rutile-type SiO2, (100) face, 10.5 Å film
functional: LAK
electron affinity: 3.42 eV
lab value: SiO2 (phase not stated): electron affinity 0.9 eV

rhombohedral Bi1 S1 Sb1 Te2 in R3m, sheet, 2 layers
functional: PBE0@PBE
remark: doubtful
electron affinity: 4.00 eV

chalcopyrite AgGaS2 in I-42d, (110) surface, 10.0 Å film
functional: HSE06@PBE
electron affinity: 3.97 eV

trigonal C1 Si7 in P3m1, (11-20) face, 7.3 Å film
functional: WC
electron affinity: 4.41 eV